DFT results

[MVS] beta-As2Te3 (space group R-3m), sheet, 3 layers: electron affinity = 4.11 eV